- I⁺ fragment ion production via e⁻ + BFI2 → BFI + I⁺ + 2e⁻ in the gas phase: CCSD(T)//ωB97X-D3(BJ) (remark: not checked against measurements) thermochemical threshold energy at 0 K 13.58 eV
- 4H-SiC, magnesium–hydrogen defect pair (Mg_Si–H_i), 4H polytype, charge 0, spin 1/2, on the quasi-cubic site of Si, about C1 symmetry, nucleus: C with 4 Si at 1.88 to 1.90 Å, 2.84 Å from the atom with the most spin: HSE principal ¹³C hyperfine value (smallest in size) 1.73 MHz, principal ¹³C hyperfine value (middle in size) 1.81 MHz, principal ¹³C hyperfine value (largest in size) 33.3 MHz, core-polarization part of the isotropic ¹³C hyperfine coupling -11.9 MHz
- amorphous TiO2 with 4.1×10¹⁴ OH/cm², reaction Ru(tmm)(CO)3 → Ru(tmm)(CO)2* + CO (Ru(tmm)(CO)3 = tricarbonyl(trimethylenemethane)ruthenium) at a full inhibitor layer of acetylacetone (enol) (bound by Hacac + OH* → C5H7O2* + H2O; 2.0 per nm²), 1.46 nm² cell, gas at 10 Pa: transition-state theory on rev-vdW-DF2//r2SCAN+rVV10 (remark: not checked against measurements; an unconfirmed saddle; one patch of a glass that a learned potential made; with estimated vibrations) log10 of the net rate per site in s⁻¹, ignoring competing reactions (150 °C) -18.6, log10 of the net rate per site in s⁻¹, ignoring competing reactions (250 °C) -15.2, log10 of the net rate per site in s⁻¹, ignoring competing reactions (350 °C) -12.9
- Ni(cyclo[CCHCHCHCH])(CH2CHCH2) adsorbed on Ni-terminated δ-Ni2Si(100) (axes b < a < c): optB88-vdW//rev-vdW-DF2 (remark: the same calculation in rev-vdW-DF2 missed its lab check) formation energy (against Ni(s), CH4(g) and H2(g)) 7.13 eV
- the reaction MoI4* + SiI3* → MoI3* + SiI4* on Si-terminated Mo3Si(110): optB88-vdW//rev-vdW-DF2 (remark: this method puts whole depositions too far uphill) reaction energy (each species adsorbed separately) -0.25 eV
- clean cobalt (0001) surface, Hf(NO3)4 adsorbed, 0.84 nm² cell: transition-state theory on rev-vdW-DF2//r2SCAN+rVV10 (remark: this method missed its lab check on desorption; a lower, reacted state exists) Arrhenius activation energy of molecular desorption (250 °C) 2.05 eV, log10 of the rate constant of molecular desorption in s⁻¹ (150 °C) -4.9, log10 of the rate constant of molecular desorption in s⁻¹ (250 °C) -0.2, log10 of the rate constant of molecular desorption in s⁻¹ (350 °C) 3.0, log10 of the rate constant of molecular desorption in s⁻¹ (450 °C) 5.2
- low-density non-crystalline InGaZnO4 (mass density 5.24 g/cm³), O atom (bonded to 1 In and 2 Zn; to 2 In and 2 Zn without the defect; 3.22 Å from the defect) at an O vacancy (charge 0; the missing O was bonded to 3 In and 1 Zn; nearest metals In at 1.5 Å, In at 2.0 Å, Zn at 2.8 Å, In at 2.8 Å and In at 3.3 Å): r²SCAN (remark: not checked against measurements; a learned potential made the glass; with the core hole its sign may differ) initial-state O 1s binding-energy shift (relative to its element's mean in the defect-free film) -0.42 eV, initial-state O 1s binding-energy shift (relative to the same atom without the defect) -0.21 eV
- transition state in the aqueous cleavage of the Si-O bond of Si(CH3)-O at a corner of the cage Si4O6, whose other corners bear H (a cluster model of a low-k organosilicate) by water (helped by H3PO4), 3 further explicit waters, etchant at 1 mol/L, direct path with no adduct; at this point: Si-O forms, Si-O breaks and 4 H transfers: B3LYP-D4/C-PCM Si-O distance (bond to the leaving group) 2.052 Å, magnitude of the imaginary frequency 413 cm-1, Si-O distance (forming bond) 1.880 Å, angle between the forming bond and the bond to the leaving group 179 degrees